DFT results

We ran PBEsol on the (11-20) surface of HgCd2ZnO4 (P3m1) (3.5 Å film) and found that its E_vac − E_VBM is 5.50 eV. We ran PBE on C40 vanadium disilicide (0001) (P6422) (10.6 Å thick film) and found that its total magnetic moment per atom is 0.20 μ_B/atom.